First-principles data

| Compound | Symmetry | Case | Theory | Remark | Theoretical direct band gap [eV] |
|---|---|---|---|---|---|
| ordered MoS0.5Se1.5 | P3m1, #156 | +3.6% uniaxial strain along [0001] | GFN1-xTB (tight binding) | doubtful: it relaxed to a cell whose proportions differ from the given one's by over 8% | 0.455 |